DFT results

At the ωB97M(2) with measured sublimation enthalpies level, the reaction MoOF4(g) + 3 HCOOH(g) → Mo(s) + 3 CO2(g) + H2O(g) + 4 HF(g) (remark: the same calculation in ωB97M-V missed its lab check) shows a reaction enthalpy at 298 K of -0.28 eV.
At the ωB97M(2) with measured sublimation enthalpies level, the reaction Ru(acac)3(g) + 33/17 BH3(g) → Ru(s) + 33/17 BH2OC(CH3)(CHC(CH3)(O))(g) + 15/17 CH3CHO(g) + 1.456 C2H4(g) + 0.6176 CO2(g) (acac: acetylacetonate) (remark: the same calculation in ωB97M-V missed its lab check) shows a reaction enthalpy at 298 K of -3.19 eV.